Calculated properties

the reaction Zn(acac)* → Zn* + acac* on Co(0001), acac: acetylacetonate
functional: rev-vdW-DF2
remark: this method puts whole depositions too far uphill
ΔE_rxn (species adsorbed separately): -0.17 eV

surface reaction cyclo[CH(O)CHCH2CHCHCH](ads) → cyclo[CCH(O)CHCHCHCH2](ads) + H(ads) on Rh(211)
functional: r2SCAN+rVV10//rev-vdW-DF2
remark: not checked against measurements; the slab's lower magnetic state isn't used
ΔE_rxn (species adsorbed separately): -0.55 eV

splitting of chemisorbed CH3CH into adsorbed CH2CH and a hydrogen adatom on Al-terminated Al3Ti(110)
functional: RPBE//rev-vdW-DF2
remark: not checked against measurements
ΔE_rxn (species adsorbed separately): 0.69 eV

the reaction SiBrCH3* → CH3* + SiBr* on Si-terminated C49-TiSi2(021) (axes a < c < b)
functional: rev-vdW-DF2
remark: not checked against measurements
ΔE_rxn (species adsorbed separately): -0.45 eV

bare tungsten(110), reaction Hf(NEtMe)4 → C12H31HfN4* + H* (by C-H scission; Hf(NEtMe)4 = tetrakis(ethylmethylamido)hafnium) at a full inhibitor layer of trimethoxy(propyl)silane (bound by Si(nPr)(OMe)3 → SiC5H13O2* + CH2O* + ½ H2; 2.0 per nm²), less one molecule per cell,, A = 1.48 nm² per cell
functional: r2SCAN+rVV10
remark: not checked against measurements; the reference layer relaxed to a lower form
energy of the adsorbed products relative to the separated reactants: -1.68 eV

bare molybdenum(110), reaction Mo(cht)(CO)3 → Mo(cht)(CO)3* (between the inhibitors; Mo(cht)(CO)3 = tricarbonyl(cycloheptatriene)molybdenum) at a full inhibitor layer of trimethoxy(propyl)silane (bound by Si(nPr)(OMe)3 → SiC5H13O2* + CH2O* + ½ H2; 2.0 per nm²), A = 1.54 nm² per cell
functional: r2SCAN+rVV10
remark: not checked against measurements; the inhibitors move aside, over an unknown barrier
energy of the adsorbed products relative to the separated reactants: -2.66 eV

amorphous HfO2 with 6.7 OH per 100 Å² of surface, reaction [C4H10O3P]* + Ru(tmm)(CO)3 → [C4H10O3P]Ru(tmm)(CO)2* + CO (Ru(tmm)(CO)3 = tricarbonyl(trimethylenemethane)ruthenium) at a full inhibitor layer of butylphosphonic acid (bound by BuPO3H2 + OH* → PC4H10O3* + H2O; 3.3 per nm²), less one molecule per cell,, A = 1.19 nm² per cell
functional: optB88-vdW//r2SCAN+rVV10
remark: not checked against measurements; one patch of a glass that a learned potential made
energy of the adsorbed products relative to the separated reactants: 0.41 eV

amorphous SiO2 with 4.1 OH per nm², reaction O-[C3H9Si]* + Ru(EtCp)2 → O-Ru(EtCp)* + [C3H9Si]EtCp (Ru(EtCp)2 = bis(ethylcyclopentadienyl)ruthenium) at a full inhibitor layer of (diethylamino)trimethylsilane (bound by SiMe3(NEt2) + H* → SiC3H9* + C4H11N; 2.8 per nm²), less one molecule per cell,, 1.45 nm² cell
functional: optB88-vdW//r2SCAN+rVV10
remark: not checked against measurements; one patch of a glass that a learned potential made; the slab has a lower form
energy of the adsorbed products relative to the separated reactants: 2.37 eV
energy of the separated products relative to the separated reactants: 3.40 eV